{"formula": "the reaction AlH(CH3)2* → AlH(CH3)* + CH3* on Al-terminated γ-TiAl(110) precovered with 17.5 Al per nm²", "case": "1.37 nm² cell", "xc": "optB88-vdW//rev-vdW-DF2", "remark": "this method puts whole depositions too far uphill; an adsorbed state may be short-lived", "reaction energy for separately adsorbed reactants and products [eV]": 0.17}